[r²SCAN] interstitial Ti in amorphous HfO₂, q = 0, ensemble mean over amorphous models, lowest-energy site in each (remark: a learned potential made the glass; an electronic state is unsure): net atomic charge of Ti from Bader analysis = 1.38 e, total spin moment of the cell = 1 μB